Simulation summary

1. trigonal WMo3N4 (space group P-3m1), O_N (next to 6 Mo), 25% O doping: LDA DOS near EF (about ±0.4 eV) 0.538 states/eV per atom